HSE run on S_Ge at the GaAs/Ge(001) heterointerface, 1.55×10¹⁴ per cm² finished: segregation energy from bulk Ge = -0.74 eV, change in the band offsets of GaAs relative to Ge = 0.46 eV
r²SCAN run on crystalline ScZrC₂ in contact with ZrO₂, interfacial oxygen 4.5 nm⁻² (remark: a learned potential made the glass) finished: electrode work function (WF) after interface cleavage = 4.787 eV
r²SCAN run on Si(100)/Lu₃Si₅ interface, with segregated Ag finished: interface energy = 0.74 J m⁻²
r2SCAN+rVV10 run on film of CuGaTe₂(110) on BaZnF₄(010) finished: ideal work of separation = 0.44 J m⁻², minimum interfacial distance = 2.07 Å, interface dipole Δ = 0.90 eV
r2SCAN+rVV10 run on CuZn(110) on ZrO2(−111) (baddeleyite structure) (remark: this method failed a lab check: a work of adhesion's change between two substrates) finished: ideal work of separation = 0.82 J m⁻², effective work of adhesion min(W_sep, 2γ_metal) = 0.82 J m⁻², contact angle = 120 °
r2SCAN with HSE06 band edges run on AlAs(110)/Ti₃Rh₅ interface (remark: this method failed its lab check) finished: n-type Schottky barrier height = 0.88 eV, p-type Schottky barrier height = 1.11 eV
r2SCAN with HSE06 band edges run on PtGe2 on H-terminated diamond(110) (remark: this method failed its lab check) finished: n-type Schottky barrier height = 4.95 eV, p-type Schottky barrier height = 0.35 eV
r2SCAN+rVV10 run on film of InGaP₂(100) [zincblende (110)] on CuAlSe₂(110) finished: ideal work of separation = 1.50 J m⁻², minimum interfacial distance = 2.20 Å, interface dipole Δ = 0.03 eV
r2SCAN+rVV10 run on film of Re(0001) on V₂O₅(001) (remark: this method failed a lab check: work of separation) finished: ideal work of separation = 2.06 J m⁻²
r2SCAN with HSE06 band edges run on crystalline Ag₃Ir in contact with ZrO₂, interfacial oxygen 2 nm⁻² (remark: a learned potential made the glass; doubtful) finished: p-type Schottky barrier height = 2.644 eV
r2SCAN+rVV10 run on Pm-3m LaSn3(100) on Fm-3m TiC(100) finished: ideal work of separation = 1.59 J m⁻², minimum interfacial distance = 2.28 Å, work function of LaSn₃ minus that of TiC = -0.05 eV
r2SCAN+rVV10 with HSE06 band edges run on MgPSe₃(0001)/SnSe₂(0001) heterostructure finished: valence band discontinuity ΔEv (positive if higher in MgPSe₃) = -0.34 eV, conduction band discontinuity ΔEc (positive if higher in MgPSe₃) = 1.39 eV
r2SCAN+rVV10 run on film of OsSi(100) on BaMg₂Sb₂(101̄1) finished: ideal work of separation = 1.95 J m⁻², minimum interfacial distance = 2.67 Å, interface dipole Δ = 1.36 eV
r2SCAN+rVV10 run on film of PdCoO₂(011̄2) on GaAs(110) (remark: this method failed a lab check: work of separation) finished: ideal work of separation = 0.94 J m⁻²
dielectric-dependent PBE0 run on LaPO₄/GaN insulator-semiconductor interface (remark: a learned potential made the glass) finished: calculated band gap of the dielectric = 7.495 eV
r2SCAN+rVV10 run on film of BaZnOS(010) on CaZnF₄(101) finished: ideal work of separation = 0.77 J m⁻², minimum interfacial distance = 2.33 Å, interface dipole Δ = 0.37 eV
r²SCAN run on crystalline NbScC2 on amorphous HfO2 with 2 O/nm² between them (remark: a learned potential made the glass) finished: electrode work function (WF) after interface cleavage = 4.582 eV, ideal work of separation with unrelaxed surfaces = 3.920 J m⁻²
r2SCAN+rVV10 run on Rh(111) on LaAlO3(11−20) (rhombohedral perovskite structure) finished: interlayer distance at the interface = 1.96 Å
r2SCAN+rVV10 run on film of cubic TaN(100) on SrP(101̄0) finished: minimum interfacial distance = 2.45 Å, interface dipole Δ = 0.80 eV
r2SCAN+rVV10 with HSE06 band edges run on Ge₂ON₂(110) with a NbTe₂(201̄) overlayer (remark: this method failed a lab check: a barrier's change between two metals on one substrate) finished: n-type Schottky barrier height = 2.40 eV, p-type Schottky barrier height = 2.06 eV
r2SCAN+rVV10 run on monolayer PtTe2 on Cr(110) finished: work of separation without relaxation = 2.012 J m⁻², equilibrium interlayer distance deq = 2.39 Å, WF of the contact = 5.055 eV, vacuum level (VL) shift due to the added sheet = -0.356 eV
r2SCAN+rVV10 run on film of Ti₂O(101̄0) on FeSi₂(201) finished: minimum interfacial distance = 2.32 Å, interface dipole Δ = -0.79 eV
r2SCAN+rVV10 run on film of TiNb₃O₆(101̄1) on AlSb(110) finished: ideal work of separation = 1.29 J m⁻², minimum interfacial distance = 1.79 Å, interface dipole Δ = -0.82 eV
a dielectric-dependent hybrid+SOC run on interface of SrHfO₃ with La₀.₅Y₀.₅Sc₀.₅In₀.₅O₃, coherently strained to (001)-oriented PrScO₃ finished: valence band discontinuity ΔEv (positive if higher in SrHfO₃) = -0.563 eV, calculated band gap Eg of SrHfO₃ = 6.371 eV, calculated band gap Eg of La₀.₅Y₀.₅Sc₀.₅In₀.₅O₃ = 6.348 eV